HfZrO4 in #4, Zn atom occupying a Zr lattice site, atomically ordered alloy / HSE06 (remark: a further charge may be stable) / highest stable charge state 0.00 e / q_min (lowest stable charge state) -2 e
tetragonal InAlP2 in #115, Zn interstitial defect / HSE06 (remark: a lower state may be missing; a further charge may be stable; this method missed its lab check) / highest stable charge state 2 e / q_min (lowest stable charge state) 0.00 e
CdI2-type HfS2, Pd atom occupying a Hf lattice site / DD-RSH-CAM (remark: a further charge may be stable) / highest stable charge state 0.00 e
cubic Zn4SeS3 in #215, N atom occupying a S lattice site, atomically ordered alloy / HSE06 (remark: a charge may not be stable; not checked against measurements) / highest stable charge state 1 e